Computed values

amorphous Al2O3, Pt on Al's site, mean over sites by DFT-HSE06 (remark: this method missed its lab check; a learned potential made the glass; only 2 of 6 sites gave a value) → vertical level position in the gap measured from EV, charge change -1 to -2 5.82 eV, unrelaxed charge transition level, energy below E_CBM, -1 → -2 in the -1 geometry -0.44 eV
non-crystalline La0.4O0.6, Ti in an interstitial position (Ti_i), site-averaged by DFT-HSE06 (remark: this method failed its lab check; a learned potential made the glass) → E(4+/3+) - E_VBM 3.38 eV, E_CBM - E(4+/3+) 1.40 eV, E(3+/2+) - E_VBM 3.66 eV, E_CBM - E(3+/2+) 1.12 eV, E(2+/+) - E_VBM 4.06 eV, E_CBM - E(2+/+) 0.71 eV
non-crystalline Si0.69Ca0.22Al0.09OxNy (N/(N+O) = 0.62) by DFT-r2SCAN (remark: a learned potential made the glass) → dielectric constant κ (static) 9.675
non-crystalline Al0.94Si0.06OxNy (N/(N+O) = 0.28) by DFT-r2SCAN (remark: a learned potential made the glass) → dielectric constant κ (static) 8.506
amorphous Ge43Se57 by r²SCAN+rVV10 (remark: a learned potential made the glass) → vibrational specific heat (harmonic, T = 100 K) 0.228 J/g·K, vibrational specific heat (harmonic, T = 150 K) 0.272 J/g·K, vibrational specific heat (harmonic, T = 200 K) 0.293 J/g·K, vibrational specific heat (harmonic, T = 250 K) 0.304 J/g·K, vibrational specific heat (harmonic, T = 300 K) 0.311 J/g·K, vibrational specific heat (harmonic, T = 400 K) 0.318 J/g·K
a-B18Ni44P7Ta31 by DFT-r2SCAN (remark: a learned potential made the glass; this method failed its lab check) → total thermal conductivity at 600 K 8.38 W/m-K
amorphous Hf56Al35Si9 oxide by r²SCAN+rVV10 (remark: a learned potential made the glass; this method failed its lab check; its conductivities tend to be low) → 100 K thermal conductivity by the Allen-Feldman (AF) method 0.352 W/m-K, 150 K thermal conductivity by the Allen-Feldman (AF) method 0.509 W/m-K, 200 K thermal conductivity by the Allen-Feldman (AF) method 0.635 W/m-K, 250 K thermal conductivity by the Allen-Feldman (AF) method 0.731 W/m-K, 400 K thermal conductivity by the Allen-Feldman (AF) method 0.894 W/m-K, 500 K thermal conductivity by the Allen-Feldman (AF) method 0.947 W/m-K
amorphous Si57Al32B11 oxide by r²SCAN with HSE06's shift (remark: a learned potential made the glass) → calculated Tauc optical gap 6.749 eV, real part of the refractive index at 633 nm 1.501
non-crystalline Si0.19C0.81 (2.140 g/cm3) by r²SCAN+rVV10 (remark: a learned potential made the glass; this method failed its lab check; its conductivities tend to be low) → Allen–Feldman thermal conductivity κAF at 300 K 1.11 W/m-K, thermal diffusivity a (T = 300 K) 0.668 mm²/s
non-crystalline Ta0.2857O0.7143, Hf substitutional on Ta (Hf_Ta) by DFT-HSE06 (remark: this method failed its lab check; a learned potential made the glass) → CTL standard deviation across sites, (0/-1), relative to E_VBM 0.21 eV
non-crystalline Sb28Se52Te20 by r²SCAN+rVV10 (remark: a learned potential made the glass) → vibrational specific heat (harmonic, T = 100 K) 0.196 J/g·K, vibrational specific heat (harmonic, T = 150 K) 0.221 J/g·K, vibrational specific heat (harmonic, T = 200 K) 0.232 J/g·K, vibrational specific heat (harmonic, T = 250 K) 0.237 J/g·K, vibrational specific heat (harmonic, T = 300 K) 0.240 J/g·K, vibrational specific heat (harmonic, T = 400 K) 0.243 J/g·K
a-Cu67W33 by DFT-r2SCAN (remark: a learned potential made the glass; the alloy has partly unmixed; some cells are partly ordered; this method failed its lab check) → total thermal conductivity at 100 K 2.36 W/m-K, total thermal conductivity at 150 K 3.33 W/m-K, total thermal conductivity at 200 K 4.26 W/m-K, total thermal conductivity at 250 K 5.18 W/m-K, total thermal conductivity at 400 K 7.99 W/m-K, total thermal conductivity at 500 K 9.91 W/m-K
amorphous Ge47Se37S16 by DFT-r2SCAN (remark: a learned potential made the glass) → dielectric constant κ (static) 17.460
amorphous Mo54B40W6 by DFT-r2SCAN (remark: a learned potential made the glass) → electrical resistivity at 300 K from the Kubo-Greenwood formula 155 μΩ-cm
non-crystalline HfO2-TiO2-Ta2O5-ZrO2 (23.5 mol% TiO2, 11.8 mol% ZrO2 and 7 mol% Ta2O5, balance HfO2) by r²SCAN+rVV10 (remark: a learned potential made the glass; this method failed its lab check; its conductivities tend to be low) → 600 K thermal conductivity by the Allen-Feldman (AF) method 1.04 W/m-K
non-crystalline Si0.88Zr0.12OxNy (N/(N+O) = 0.78) by r²SCAN+rVV10 (remark: a learned potential made the glass) → vibrational specific heat (harmonic, T = 500 K) 0.843 J/g·K, vibrational specific heat (harmonic, T = 600 K) 0.901 J/g·K
non-crystalline Zr0.58Ti0.26Si0.11Hf0.05O2 by DFT-r2SCAN (remark: a learned potential made the glass) → dielectric constant κ (static) 20.916
a-Mo0.6W0.4 by DFT-r2SCAN (remark: a learned potential made the glass; some cells are partly ordered) → vibrational specific heat (harmonic, T = 500 K) 0.187 J/g·K, vibrational specific heat (harmonic, T = 600 K) 0.188 J/g·K
non-crystalline Ge10P5Se78Te7 by r²SCAN with HSE06's shift (remark: a learned potential made the glass) → real part of the refractive index at 1550 nm 2.734
non-crystalline As49Ge21S10Te20 by r²SCAN+rVV10 (remark: a learned potential made the glass; this method failed its lab check; its conductivities tend to be low) → Allen–Feldman thermal conductivity κAF at 300 K 0.159 W/m-K, thermal diffusivity a (T = 300 K) 0.112 mm²/s
non-crystalline Zr0.73Hf0.19Si0.08O2 by r²SCAN+rVV10 (remark: a learned potential made the glass) → vibrational specific heat (harmonic, T = 100 K) 0.161 J/g·K, vibrational specific heat (harmonic, T = 150 K) 0.251 J/g·K, vibrational specific heat (harmonic, T = 200 K) 0.322 J/g·K, vibrational specific heat (harmonic, T = 250 K) 0.375 J/g·K, vibrational specific heat (harmonic, T = 300 K) 0.414 J/g·K, vibrational specific heat (harmonic, T = 400 K) 0.464 J/g·K
non-crystalline Na2O-doped SiO2 (17.6 mol% Na2O) by r²SCAN+rVV10 (remark: a learned potential made the glass) → Cahill-Pohl lower limit to the thermal conductivity at 300 K 0.95 W/m-K, glass-limit thermal conductivity from Cahill's formula for T ≫ ΘD 1.1 W/m-K, longitudinal wave velocity 5.13 km/s, transverse sound velocity vt 3.07 km/s
non-crystalline La2O3-HfO2 (42.9 mol% La2O3, balance HfO2) by r²SCAN+rVV10 (remark: a learned potential made the glass) → electronic dielectric constant 4.24, static dielectric constant κ 24.5
non-crystalline In0.52Zn0.36Sn0.12O1.38 by r²SCAN with HSE06's shift (remark: a learned potential made the glass) → real part of the refractive index at 633 nm 2.136
non-crystalline SiO2-Al2O3-Sc2O3-TiO2 (17.1 mol% Al2O3, 11.4 mol% TiO2 and 9.5 mol% Sc2O3, balance SiO2) by DFT-HSE06 (remark: a learned potential made the glass) → calculated electronic gap counting tail states 4.653 eV
non-crystalline Ge12Si8Te80 by r²SCAN+rVV10 (remark: a learned potential made the glass; this method failed its lab check; its conductivities tend to be low) → 600 K thermal conductivity by the Allen-Feldman (AF) method 0.123 W/m-K
non-crystalline Si0.4Se0.6 by r²SCAN with HSE06's shift (remark: a learned potential made the glass; this method failed a lab check: Tauc gap, between like materials) → calculated Tauc optical gap 2.371 eV
non-crystalline Ta2O5-SiO2-TiO2-HfO2 (26.8 mol% SiO2, 22.5 mol% TiO2 and 9.9 mol% HfO2, balance Ta2O5) by r²SCAN+rVV10 (remark: a learned potential made the glass) → ρ 6.15 g/cm^3
a-Ir28Ni56P16 by DFT-r2SCAN (remark: a learned potential made the glass; this method failed its lab check) → total thermal conductivity at 600 K 13.0 W/m-K
amorphous Sn58Ga30W12 oxide by r²SCAN+rVV10 (remark: a learned potential made the glass; this method failed its lab check; its conductivities tend to be low) → 600 K thermal conductivity by the Allen-Feldman (AF) method 0.894 W/m-K
non-crystalline SiO2-ZnO-SrO (33 mol% ZnO and 9 mol% SrO, balance SiO2) by r²SCAN+rVV10 (remark: a learned potential made the glass; this method failed its lab check; its conductivities tend to be low) → 100 K thermal conductivity by the Allen-Feldman (AF) method 0.367 W/m-K, 150 K thermal conductivity by the Allen-Feldman (AF) method 0.475 W/m-K, 200 K thermal conductivity by the Allen-Feldman (AF) method 0.547 W/m-K, 250 K thermal conductivity by the Allen-Feldman (AF) method 0.599 W/m-K, 400 K thermal conductivity by the Allen-Feldman (AF) method 0.694 W/m-K, 500 K thermal conductivity by the Allen-Feldman (AF) method 0.729 W/m-K
non-crystalline Ge20Se59Te21 by r²SCAN+rVV10 (remark: a learned potential made the glass) → vibrational specific heat (harmonic, T = 100 K) 0.202 J/g·K, vibrational specific heat (harmonic, T = 150 K) 0.238 J/g·K, vibrational specific heat (harmonic, T = 200 K) 0.255 J/g·K, vibrational specific heat (harmonic, T = 250 K) 0.264 J/g·K, vibrational specific heat (harmonic, T = 300 K) 0.270 J/g·K, vibrational specific heat (harmonic, T = 400 K) 0.276 J/g·K